{"compound": "Hf3WO8", "space_group": "P-4m2, No. 115", "method": "PET-OMat-S (machine-learned potential)", "volume per atom [Å3/atom]": 11.0}